LDA predicts that Ba substituting for Sr (site 2 of 2) in Sr3BiO6 (R-3) (16.7% Ba) has a density of electronic states g(E) within roughly 0.4 eV on either side of the Fermi level of 1.001 states/eV per atom.
PBEsol gives a vanadium atom occupying a Pt lattice site in L10 PtMn (1 out of 16) a density of electronic states g(E) within roughly 0.4 eV on either side of the Fermi level of 0.715 states/eV per atom, a spin polarization near E$_{F}$ of 5.76 %, a total spin magnetic moment of the cell of 1.201 Bohr magnetons and a largest atomic spin magnetic moment of 3.427 Bohr magnetons.
HSE06 gives FePd2Pt2 (Cm) a density of electronic states g(E) within roughly 0.4 eV on either side of the Fermi level of 0.548 states/eV per atom, a spin polarization near E$_{F}$ of -54.25 %, a largest atomic spin magnetic moment of 3.770 Bohr magnetons and an excess enthalpy over a mechanical mixture of I4/m FePt$_{4}$ and I4/m FePd$_{4}$ of -1.641 meV/atom.
HSE06 predicts that a W atom occupying a Pu lattice site in fcc PuH$_{2}$ (1 out of 8) (remark: not the ground state) has a density of electronic states g(E) within roughly 0.4 eV on either side of the Fermi level of 0.232 states/eV per atom, a spin polarization near E$_{F}$ of 7.30 %, a total spin magnetic moment of the cell of 38.7 Bohr magnetons and a largest atomic spin magnetic moment of 4.400 Bohr magnetons.